Calculated properties

Q: What does HSE06 give for the La(Hf)-La(Hf) associate in monoclinic hafnia (space group P2_1/c) (charge -1, spin 1/2, about C1 symmetry, nucleus: La with 7 O at 2.20 to 2.54 Å, part of the defect, 2.54 Å from the atom with the most spin) (remark: this charge is never the stable one; the isotropic part lacks core polarization)?
A: The A_iso(¹³⁹La) is 23.4 MHz and the lanthanum-139 axial hyperfine parameter b (with A∥ = a + 2b) is 14.4 MHz.

Task: estimate the PBEsol on HSE06 geometries result for the Ge(La)-Ge(La) associate in hexagonal lanthana (charge -1, spin 1/2, about C1 symmetry, nucleus: La with 7 O at 2.30 to 2.93 Å, 3.82 Å from the atom with the most spin) (remark: this charge is never the stable one; the isotropic part lacks core polarization).
Answer: A_iso(¹³⁹La) 38.6 MHz and lanthanum-139 axial hyperfine parameter b (with A∥ = a + 2b) 2.86 MHz

Task: estimate the PBEsol on HSE06 geometries result for the Hf(Al)-La(Al) associate in alpha-aluminum oxide (space group R-3c) (charge +2, spin 1/2, about C1 symmetry, nucleus: La with 11 O at 2.13 to 3.06 Å, part of the defect, 4.13 Å from the atom with the most spin) (remark: the isotropic part lacks core polarization).
Answer: A_iso(¹³⁹La) -14.5 MHz and lanthanum-139 axial hyperfine parameter b (with A∥ = a + 2b) 65.8 MHz